Computed values

bare cubic TaN(100), distorted, surface Ta atom (bonded to H and 4 N, and to Si of the adsorbate; 0.5 Å below the adsorbate-free surface's top heavy atom; one of 2 alike) beside reacted SiH3 (split into SiH (on N and Ta) and 2 × H (on Ta)), coverage 0.65 per nm² by PBEsol ΔSCF on r2SCAN+rVV10 geometries (remark: its lab check passed, but had no case like this; the thin slab distorts; the surface is metastable, as it has a lower form; the slab is probably too thin, so it may be 0.4 eV off; its calibration, in a metal, may not carry over; other products may be lower) => core-level Ta 4f7/2 binding energy (from the Fermi level, calibrated to one measured line) 22.91 eV
bare Ta(110), surface Ta atom (bonded to 10 Ta, and to O of the adsorbate; level with the adsorbate-free surface's top heavy atom; one of 2 alike) beside intact adsorbed HCOOH, coverage 0.81 per nm² by PBEsol ΔSCF on r2SCAN+rVV10 geometries => core-level Ta 4f7/2 binding energy (from the Fermi level, calibrated to one measured line) 22.20 eV, core-level Ta 4f7/2 binding-energy shift (relative to the substrate's own line) 0.64 eV